We ran ωB97X-D3(BJ) on gaseous VCl⁻ (quartet, anion of: vanadium monochloride) and found that its V–Cl distance is 2.340 Å.
We ran PBE0-D3(BJ) on gaseous VCl3(NHMe) and found that its V-L bond length (L bound through Cl) is 2.158 Å, its V-L bond length (L bound through N) is 1.781 Å, its central V atomic charge from intrinsic atomic orbitals is 1.20 e and its net Bader charge on the V center is 1.89 e.
When gaseous VCl4⁻ (triplet, anion of: vanadium tetrachloride) is calculated with ωB97X-D3(BJ), the V–Cl distance (center to ligand) is 2.235 Å, the smallest Cl–V–Cl bond angle is 109 deg and the ∠(Cl–V–Cl)_max is 110 deg.